## As for Si in plane 4 (site 1, with 4 Si as neighbours) at a contact of amorphous Ti0.50Si0.50 on Si, sample 14
HSE06 + spin-orbit coupling results
impurity segregation energy from the bulk: -0.44 eV
change in electron barrier height (ΔΦB,n): -0.514 eV